DFT results

We ran OFR2 on TaRhNiZn intermetallic in No. 119 (remark: doubtful: the average over energy may be far from the value at the Fermi level itself, and can even change the other way) and found that its density of states N(E) averaged over approximately EF ± 0.2 eV is 0.576 states/eV per atom and its average Fermi velocity is 1.609 10⁵ m/s.